Ag2 Pd5(001) slab in C2/c, monoclinic, thickness t = 10.7 Å
functional: r2SCAN-L
work function Φ: 4.65 eV

Co6 Ni1 Pd1(11-20) slab in P3m1, trigonal, thickness t = 3.8 Å
functional: r2SCAN+rVV10
work function Φ: 4.55 eV

V2 W1, thin (10-10)-oriented layer, ~11 Å thick ({211} of the parent cubic lattice)
functional: MS-PBEl
work function Φ: 3.79 eV

Pt, thin (10-10)-oriented layer, ~10 Å thick, outermost Pt replaced by Ir
functional: DFT-PBEsol
work function Φ: 5.72 eV

Mg6 Sr2 Zn3(10-10) slab in P-62m, hexagonal, thickness t = 14.7 Å
functional: HSE12s
work function Φ: 3.20 eV

Ru2 Si1(001) slab in C2/m, monoclinic, thickness t = 21.7 Å
functional: r2SCAN+rVV10
work function Φ: 4.69 eV

Bi1 Ti3(101) slab in I4/mcm, tetragonal, thickness t = 11.8 Å
functional: BEEF-vdW
work function Φ: 4.09 eV

ZrPd5Ag2 in I4/mmm, (100) surface, 6.0 Å film
functional: EV93
work function Φ: 3.89 eV

Ca1 Cu4 Zn2, thin (101)-oriented layer, roughly 8 angstroms thick, using the ordered phase's crystallographic axes, outermost copper atoms replaced by manganese
functional: DFT-r2SCAN
work function Φ: 3.95 eV

LaNiBN in P4/nmm, (100) surface, 5.6 Å film
functional: DFT-r2SCAN
remark: doubtful
work function Φ: 2.75 eV

Ta6Nb5 in C2/m, (100) surface, 17.6 Å film
functional: vdW-DF2
work function Φ: 3.98 eV

In2Sb2Se3Te3 in P1, sheet, 1 layer
functional: rVV10
remark: doubtful
work function Φ: 5.40 eV